Computed values

monoclinic HgS2Zn(010) slab [Cm], 3.9-Å-thick slab | HISS | theoretical band gap Eg 3.18 eV